First-principles data

Crystal & Symmetry & Method & Magnetic moment per atom [μB/atom] \\
\hline
HgBi$_2$Se$_2$Br$_4$ & P2$_1$/c & PBEsol & 0.00 \\
AlBrCl$_4$ & C2/c & rev-vdW-DF2 & 0.00 \\